Computed values

formula  space group  functional  result
MgIn(BO₃)₂  R3̄  r2SCAN  interband ε2 (0.5 eV) 3.2; interband ε2 (0.75 eV) 3.8; interband ε2 (1 eV) 2.8; interband ε2 (1.25 eV) 1.3; interband ε2 (1.5 eV) 1.2; interband ε2 (2 eV) 1.2
C₆H₅IO  P2₁/c  r2SCAN+rVV10  field gradient Vzz (O) 13.0 ×10²¹ V/m²; field gradient's asymmetry (O) 0.72; quadrupole coupling size (O) 8.06 MHz; highest NQR line (O) 2.23 MHz; field gradient Vzz (I) -135 ×10²¹ V/m²; field gradient's asymmetry (I) 0.53